Calculated properties

Q: What does r2SCAN+rVV10 give for Sc,W-codoped polar orthorhombic Hf₀.₅Zr₀.₅O₂ (Pca2₁) with 6.25% Sc and 3.12% W on the cation sites (stress-free, one quasi-random Zr15Hf14Sc2WO64 cell, single domain, axis 1 the long one and 3 along the polarization as counted from fluorite) (remark: not checked against measurements)?
A: The piezoelectric stress coefficient e33 is -1.58 C m⁻², the piezoelectric stress coefficient e31 is -1.93 C m⁻², the piezoelectric stress coefficient e32 is -1.73 C m⁻², the piezoelectric stress coefficient e15 is -0.30 C m⁻² and the piezoelectric stress coefficient e24 is 0.66 C m⁻².

Task: estimate the r2SCAN+rVV10//rev-vdW-DF2 result for the reaction Mo(C6H6)* → Mo* + C6H6* on Mo(110) (remark: this method puts whole depositions too far uphill).
Answer: surface reaction energy ΔE, each adsorbate in its own cell 0.02 eV

Q: What does DFT (r2SCAN) give for the 13 O atoms (those within 4 Å of the defect) at an O vacancy (charge +2; the missing O was bonded to 3 Ga; nearest metals Ga at 2.0 Å, Ga at 2.2 Å, Ga at 2.4 Å, Zn at 3.1 Å and Ga at 3.1 Å) in gallium zinc oxide (amorphous, 2 Ga per 1 Zn) (remark: not checked against measurements; a learned potential made the glass; without the cell's charged background, about 0.2 eV higher per unit of positive charge)?
A: The average O 1s XPS binding-energy shift (initial-state approximation, referenced to the same atoms without the defect) is 0.44 eV.

Q: What does r2SCAN ΔSCF on r2SCAN+rVV10 geometries give for a Cl atom (bonded to B) of intact adsorbed BCl3 on adsorbate-free Al (111) facet (coverage 0.91 per nm²) (remark: not checked against measurements)?
A: The Cl 2p3/2 binding energy shift relative to Cl bonded to B in gas-phase BCl₃ (work function of the adsorbate-free surface added) is -3.61 eV, the Cl 2p3/2 initial-state shift vs. B-bound Cl in BCl₃(g), adsorbate-free surface work function added is -1.29 eV and the electronic relaxation part of the work-function-corrected chlorine 2p3/2 XPS shift vs. Cl attached to B in BCl₃ vapour (Φ of the adsorbate-free surface added) is -2.32 eV.

Task: estimate the rev-vdW-DF2//r2SCAN+rVV10 result for SF4 adsorbed on fluorinated monoclinic HfO2(-111), with 18.3 F per nm² (coverage 0.76 per nm², reacted: split into SF3 (unbound) and F (on Hf), 1 S-F bond opened) (remark: not checked against measurements; the surface is metastable, as it has a lower form; other products may be lower).
Answer: ΔE_ads, reactive, from the gas phase (exothermic < 0) -0.75 eV

Q: What does transition-state theory on r2SCAN+rVV10 give for MoCl5 adsorbed on a full inhibitor layer of (dimethylamino)trimethylsilane (bound by SiMe3(NMe2) → SiC5H14N* + ½ H2; 2.0 per nm²), less one molecule per cell, on bare (0001) face of cobalt (1.47 nm² cell) (remark: not checked against measurements; with estimated vibrations)?
A: The activation energy for molecular desorption from the Arrhenius equation at 400 °C is 5.11 eV, the base-10 logarithm of the Arrhenius A factor for non-dissociative desorption in s⁻¹ at 400 °C is 17.9, the log10 of the molecular desorption rate constant in s⁻¹ at 250 °C is -31.4, the log10 of the molecular desorption rate constant in s⁻¹ at 400 °C is -20.4 and the log10 of the molecular desorption rate constant in s⁻¹ at 550 °C is -13.4.

Q: What does hybrid DFT (HSE06) give for Ga replacing one Ge atom in isolated 1L puckered GeSe (remark: not checked against measurements)?
A: The formation energy when neutral (from solid Ga and diamond-structure Ge) is 0.04 eV.

Q: What does DD-r2SCAN give for a substitutional Fe impurity at the Ga site in GaN (net spin 5 μB at charge 0 and 4 μB at charge -1) (remark: this level is far from its measurements; such values missed their lab check)?
A: The vertical emission energy for radiative electron capture at charge state 0 is 0.08 eV, the vertical excitation energy from the defect level to the CBM, initial charge state -1 is 1.19 eV, the vertical transition energy for radiative hole capture, initial charge state -1 is 2.50 eV and the vertical absorption energy for exciting a valence band electron to the defect at charge 0 is 3.61 eV.